Computed values

PdSi2 (space group I4/mcm), on the lattice of CoSi2
functional: TM
density of states within about 0.2 eV of the Fermi level: 0.227 states/eV per atom

MoCu (space group P2$_{1}$/m, no. 11)
functional: MS-PBEl
density of states within about 0.2 eV of the Fermi level: 0.518 states/eV per atom
mean Fermi velocity: 4.623 10⁵ m/s